When the A step (close-packed, with a square microfacet) on the (111) surface of Cu (Fm-3m) (unreconstructed, one layer high, from the vicinal (223) surface with terraces 10.2 Å wide) is calculated with LDA on rescaled PBEsol geometries (remark: the same calculation in r2SCAN+rVV10 missed its lab check), the energy to form one repeat length of step edge is 336 meV and the step energy per unit length is 134.7 meV/Å.
We ran RPBE on rescaled PBEsol geometries on the step running along the [1-11] direction on the (110) facet of cubic RuAl (ruthenium aluminide) (Pm-3m, #221) (unreconstructed, one layer high, from the vicinal (5 4 -1) surface with terraces 10.9 Å wide) (remark: the same calculation in r2SCAN+rVV10 missed its lab check) and found that its energy to form one repeat length of step edge is 721 meV and its step energy per unit length is 137.9 meV/Å.
We ran PBEsol on the step edge parallel to [-12-10] (vicinal tilt toward (0001)) between (10-11) terraces of hexagonal Ru (ruthenium) (P6_3/mmc, #194) (unreconstructed, terrace ending in a close pair of planes, one layer high, from the vicinal (10-12) surface with terraces 6.0 Å wide, second lowest-energy edge termination in PBEsol, whose least coordinated atom is Ru with 7 neighbours) (remark: the same calculation in r2SCAN+rVV10 missed its lab check; depends on the convention for the terraces' area, here their perpendicular projection) and found that its energy to form one repeat length of step edge is 474 meV and its step energy per unit length is 176.5 meV/Å.
We ran RPBE on rescaled PBEsol geometries on the step running along the [1-11] direction on the (110) facet of MoSi2 (molybdenum disilicide) (C11b structure, unreconstructed, one layer high, from the vicinal (4 3 -1) surface with terraces 13.7 Å wide, third lowest-energy edge termination in PBEsol at midway chemical potentials, whose least coordinated atom is Mo with 5 neighbours, with 1 fewer Si atom per period than the crystal and its terraces would have) (remark: the same calculation in r2SCAN+rVV10 missed its lab check) and found that its step-edge formation energy per repeat (Δμ at the centre of the window between the elemental limits) is 1314 meV, its step formation energy β per unit length (chemical potentials halfway between the elemental limits) is 288.0 meV/Å, its step formation energy per period in the Mo-rich limit (μ_Mo of pure Mo) is 964 meV and its step formation energy per period in the Si-rich limit (μ_Si of pure Si) is 1663 meV.
We ran r2SCAN+rVV10 on rescaled PBEsol geometries on the step along [1-10] on the (110) surface of NiAl (Pm-3m) (unreconstructed, one layer high, from the vicinal (2 2 -1) surface with terraces 5.7 Å wide, lowest-energy edge termination in PBEsol at midway chemical potentials, whose least coordinated atom is Al with 7 neighbours, with 0.5 more Al atoms per period than the crystal and its terraces would have) (remark: this method missed its lab check) and found that its step-edge formation energy per repeat (Δμ at the centre of the window between the elemental limits) is 521 meV, its step formation energy β per unit length (chemical potentials halfway between the elemental limits) is 129.0 meV/Å, its step formation energy per period in the Ni-rich limit (μ_Ni of pure Ni) is 866 meV and its step formation energy per period in the Al-rich limit (μ_Al of pure Al) is 177 meV.
We ran LDA on rescaled PBEsol geometries on the close-packed B-type step (triangular microfacet) on the (111) surface of NiSi2 (nickel disilicide) (fluorite structure, unreconstructed, terrace ending in a whole Si-Ni-Si layer, one layer high, from the vicinal (221) surface with terraces 11.0 Å wide, lowest-energy edge termination in PBEsol at midway chemical potentials, whose least coordinated atom is Ni with 6 neighbours, stoichiometric) (remark: the same calculation in r2SCAN+rVV10 missed its lab check) and found that its energy to form one repeat length of step edge is 389 meV and its step energy per unit length is 102.7 meV/Å.
We ran PBEsol on the step along [1-10] on the (110) surface of WSi2 (C11b structure, unreconstructed, one layer high, from the vicinal (1 1 -1) surface with terraces 7.8 Å wide, third lowest-energy edge termination in PBEsol at midway chemical potentials, whose least coordinated atom is W with 5 neighbours, with 1 fewer Si atom per period than the crystal and its terraces would have) (remark: the same calculation in r2SCAN+rVV10 missed its lab check; the unreconstructed terrace may be unstable against steps) and found that its step-edge formation energy per repeat (Δμ at the centre of the window between the elemental limits) is 1853 meV, its step formation energy β per unit length (chemical potentials halfway between the elemental limits) is 408.9 meV/Å, its step formation energy per period in the W-rich limit (μ_W of pure W) is 1518 meV and its step formation energy per period in the Si-rich limit (μ_Si of pure Si) is 2188 meV.
We ran PBEsol on the B step (close-packed, with a triangular microfacet) on the (111) surface of CoSi2 (fluorite structure, unreconstructed, terrace ending in a whole Si-Co-Si layer, one layer high, from the vicinal (221) surface with terraces 10.8 Å wide, second lowest-energy edge termination in PBEsol at midway chemical potentials, whose least coordinated atom is Si with 4 neighbours, with 1 more Si atom per period than the crystal and its terraces would have) (remark: the same calculation in r2SCAN+rVV10 missed its lab check) and found that its step-edge formation energy per repeat (Δμ at the centre of the window between the elemental limits) is 1179 meV, its step formation energy β per unit length (chemical potentials halfway between the elemental limits) is 313.7 meV/Å, its step formation energy per period in the Co-rich limit (μ_Co of pure Co) is 1616 meV and its step formation energy per period in the Si-rich limit (μ_Si of pure Si) is 741 meV.